[DFT-r2SCAN] GaPd3La2As4 (space group P-4m2, No. 115): optical dielectric constant (real part, 633 nm) = 2.5, imaginary permittivity ε″ at 633 nm = 17